Ti5Cu8Zn3 [Pm-3m]
functional: PBEsol
E_f: -0.1 eV/atom

LaTiAs2 [P2/m]
functional: r²SCAN+rVV10
E_f: -1.3 eV/atom

Sc2Tc2O7 [Fd-3m]
functional: r²SCAN
E_f: -2.6 eV/atom

BiRhRuO6 [P-31m]
functional: r²SCAN+rVV10
E_f: -1.1 eV/atom

WMn2Al2Si4 [I4/mmm]
functional: r²SCAN
E_f: -0.3 eV/atom

RuPd3P5 [Pc]
functional: r²SCAN+rVV10
E_f: -0.5 eV/atom

VAsO5 [P1]
functional: r²SCAN
E_f: -1.5 eV/atom

Co3TiS5 [C2/m]
functional: r²SCAN+rVV10
E_f: -0.8 eV/atom